Calculated properties

GaIn5N6 in No. 156 | hybrid DFT (HSE06) | calculated electronic band gap: 0.89 eV